Simulation summary

* PdZrS₄ [P2/m], +2.4% biaxial strain parallel to (100): vdW-DF volume 23.2 Å³/atom
* In2Hf2O7 [C2/m]: GGA-PBEsol volume 14.9 Å³/atom
* strontium cerium oxide [P3m1], +0.8% biaxial strain parallel to (0001): GGA-PBE volume 15.8 Å³/atom
* ordered CdSe₀.₇₅Te₀.₂₅ [Cm]: GGA-PBEsol volume 29.2 Å³/atom
* Zn₃Cs₂N₂Te [P6/mmm]: MACE-MPA-0 (machine-learned potential) volume 30.2 Å³/atom
* Cd2Mn2O7 [Fd-3m]: GGA-PBEsol volume 10.6 Å³/atom
* SnTi [P-3m1]: GGA-PBE volume 24.4 Å³/atom
* Cd₅MgS₆ [P31m], +3% uniaxial strain parallel to [0001]: GGA-PBEsol volume 24.7 Å³/atom